DFT results

With rev-vdW-DF2, we obtain for W(C₂H₄)Br* → W(C₂H₄)* + Br* on W(110) a d(W–Br) at the transition state for the bond being cleaved of 3.33 Å, a modulus of the imaginary harmonic frequency of the transition structure on a rigid slab of 53 1/cm, a net Bader charge on the adsorbate in the activated complex of -1.19 e and a zero-point energy contribution to the forward activation barrier of -0.02 eV.